First-principles data

[r²SCAN] orthorhombic Li₁₃Si₄ (Pbam): wavelength at the reflectance minimum = 420 nm, reflectance R(λ_dip) = 37 %
[r²SCAN] cubic HoH₂ (Fm3̄m): wavelength at the reflectance minimum = 670 nm, reflectance R(λ_dip) = 1 %
[r²SCAN] rhombohedral LaMgPd₄Sn₂ (R3̄m): wavelength at the reflectance minimum = 420 nm, reflectance R(λ_dip) = 34 %
[r²SCAN] tetragonal BaPd₄In₆ (I4̄2m): wavelength at the reflectance minimum = 700 nm, reflectance R(λ_dip) = 55 %
[r²SCAN] orthorhombic BaY₂AgAu₂In₃ (Amm2): wavelength at the reflectance minimum = 520 nm, reflectance R(λ_dip) = 52 %
[r²SCAN] Mg3Co3Si8 (F-43m): wavelength at the reflectance minimum = 580 nm, reflectance R(λ_dip) = 47 %
[r²SCAN+rVV10] tetragonal LaInAs (P4/nmm): wavelength at the reflectance minimum = 640 nm, reflectance R(λ_dip) = 30 %
[r²SCAN] tetragonal Ru₄RhAl₅ (P4/mmm): wavelength at the reflectance minimum = 530 nm, reflectance R(λ_dip) = 31 %